r²SCAN run on AgHgPS4 in #7 finished: max. EO coefficient rij = 8.00 pm/V, maximum electro-optic figure of merit n³r = 141 pm/V, max. EO figure of merit n³r/εr (εr parallel to the field) = 11.0 pm/V
r²SCAN run on Na4SnS4 in P-421c finished: max. EO coefficient rij = 1.43 pm/V, maximum electro-optic figure of merit n³r = 10.6 pm/V, max. EO figure of merit n³r/εr (εr parallel to the field) = 1.36 pm/V
r²SCAN run on Y2Cu2O2SeS in P4mm finished: max. EO coefficient rij = 1.10 pm/V, maximum electro-optic figure of merit n³r = 18.0 pm/V, max. EO figure of merit n³r/εr (εr parallel to the field) = 1.00 pm/V
r²SCAN run on Na2PdSe2 in Cmc21 finished: max. EO coefficient rij = 4.07 pm/V, maximum electro-optic figure of merit n³r = 99.0 pm/V, max. EO figure of merit n³r/εr (εr parallel to the field) = 6.00 pm/V
r²SCAN run on Bi2MgSnO6 in #146 finished: max. EO coefficient rij = 18.5 pm/V, maximum electro-optic figure of merit n³r = 214 pm/V, max. EO figure of merit n³r/εr (εr parallel to the field) = 7.00 pm/V
r²SCAN run on Hf2TiPt4Sb4 in #121 finished: max. EO coefficient rij = 1.87 pm/V, maximum electro-optic figure of merit n³r = 124 pm/V, max. EO figure of merit n³r/εr (εr parallel to the field) = 6.38 pm/V
r²SCAN run on TmAl3(BO3)4 in #155 finished: max. EO coefficient rij = 1.33 pm/V, maximum electro-optic figure of merit n³r = 7.44 pm/V, max. EO figure of merit n³r/εr (εr parallel to the field) = 0.77 pm/V
r²SCAN run on MgBeO2 in #33 finished: max. EO coefficient rij = 2.24 pm/V, maximum electro-optic figure of merit n³r = 11.1 pm/V, max. EO figure of merit n³r/εr (εr parallel to the field) = 1.42 pm/V